Calculated properties

At the PET-OMAD-S (machine-learned potential) level, B2 PdAl in Pm-3m shows a volume of 14.1 Å³ per atom.
According to r²SCAN, Au₃Cs₃P₂ in R3̄m (uniaxial [112̄0] strain of +1.5%) has a lowest optical phonon at the zone centre (negative if imaginary) of 31.74 cm⁻¹.